{"formula": "BaTiO3 in the perovskite structure with 4 Y and 4 Al substituting for Ba and Ti, respectively, per 8 f.u.", "case": "single SQS, zero stress, space group P1, pseudocubic axes with a ≤ b ≤ c", "xc": "PBEsol on r²SCAN+rVV10 geometries", "remark": "not checked against measurements", "mean Z*_aa(Ti) [e]": 5.95, "site-averaged b-axis Born effective charge of titanium [e]": 6.07, "average Born effective charge of Ti along the c axis [e]": 5.51, "mean Z*_aa(Al) [e]": 3.44, "site-averaged b-axis Born effective charge of aluminum [e]": 3.45, "average Born effective charge of Al along the c axis [e]": 3.44}
{"formula": "(111)-oriented BaTiO3/CaTiO3 perovskite superlattice", "case": "1/1 superlattice, fully relaxed, space group R3, pseudocubic axes with a ≤ b ≤ c", "xc": "PBEsol on r²SCAN+rVV10 geometries", "remark": "not checked against measurements", "mean Z*_aa(Ti) [e]": 6.28, "site-averaged b-axis Born effective charge of titanium [e]": 6.28, "average Born effective charge of Ti along the c axis [e]": 6.28, "mean Z*_aa(O) [e]": -2.98, "site-averaged b-axis Born effective charge of oxygen [e]": -2.98, "average Born effective charge of O along the c axis [e]": -2.98}